Simulation summary

Calculations on a neutral H interstitial in Hf3ZrS7Te [Pm] (24-atom supercell, elemental reference states) with r²SCAN+D3(BJ) yield a defect formation enthalpy ΔH_f of 0.90 eV.
Calculations on a neutral vacant Te site in vanadium telluride (VTe4) [Cccm] (30-atom simulation cell, V-rich chemical potentials) with SCAN+rVV10 (remark: doubtful: it includes the strain energy of another functional's geometry) yield a defect formation enthalpy ΔH_f of -0.70 eV.
Calculations on a neutral La vacancy in LaIrRhSnP [P4/nmm] (30-atom cell) with GGA-PBEsol yield a DOS near E_F (about ±0.4 eV) of 0.499 states/eV per atom.
With r²SCAN, we obtain for zinc mercury sulfide (ZnHg3S4) [P63mc] a ΔH_f of -0.38 eV per atom.
Calculations on a neutral vacant Ni site in Hf-Co-Ni compound HfCoNi4 [F-43m] (supercell size: 24 atoms) with GGA-PBEsol yield a mean outward NN displacement Δr around the defect of -0.072 Å and a maximum change in position of a host atom of 0.087 Å.
Calculations on the Sr2Fe2OSe2F2(100) surface [I4/mmm] (4.0 Å thick) with HSE yield a calculated band gap of 1.84 eV.
With r²SCAN+SOC, we obtain for a C dopant on a B site in CrB-type tungsten monoboride (substituted fraction x = 1/14) a DOS near E_F (about ±0.4 eV) of 0.368 states/eV per atom.
Calculations on corundum-type vanadium trioxide [R-3c] with GGA-PBEsol yield a DOS near E_F (about ±0.4 eV) of 0.514 states/eV per atom, a DOS spin polarization near E_F of 22.56 % and a max. atomic spin moment m_s of 0.868 μB. Experiment gives it an ordered moment of 1.2 μB (for V).
With r²SCAN+D3(BJ)-ATM, we obtain for a neutral N interstitial in tantalum niobium vanadium nitride (Ta2Nb2VN5) [P-6m2] (supercell size: 40 atoms) a DOS near E_F (about ±0.4 eV) of 0.145 states/eV per atom.
Calculations on the (110) surface of Co-Pd-Al compound Co4PdAl5 [P4/mmm] (6.0 Å thick) with BEEF-vdW (remark: doubtful: it includes the strain energy of another functional's geometry) yield a surface energy σ of 2.09 J/m^2.
With GGA-PBEsol, we obtain for a neutral vacant Ge site (next to 3 Ge and 1 Si) in Ge3Si2C [P3m1] (supercell size: 24 atoms) (remark: doubtful) a DOS near E_F (about ±0.4 eV) of 0.256 states/eV per atom.
With HSE, we obtain for a P dopant on a C site (site 3 of 3) in Si6C5Ge [C222] (substituted fraction x = 1/20) (remark: doubtful: it includes the strain energy of another functional's geometry) a substitutional energy of 0.78 eV.
Calculations on a Li dopant on a Pd site in Y-Pt-Pd compound YPt5Pd2 [Pbam] (substituted fraction x = 1/8) with GGA-PBEsol yield a substitutional energy of -0.80 eV.
Calculations on calcium metagermanate (CaGeO3) [I4/mcm] with r²SCAN yield a ΔH_f of -2.50 eV per atom. Measurements on CaGeO3 (triclinic, P-1) find a formation enthalpy of -1285.3 kJ/mol (298 K).
Calculations on the Mg-Pt-Al compound Mg2Pt3Al [Cmmm] with SevenNet-0 (machine-learned potential) yield a volume of 15.6 Å^3/atom.
With r²SCAN, we obtain for a neutral Sc-on-In antisite in yttrium scandium indium nitride (YSc3In2N6) [P-3m1] (36-atom supercell, elemental reference states) a defect formation enthalpy ΔH_f of -4.40 eV.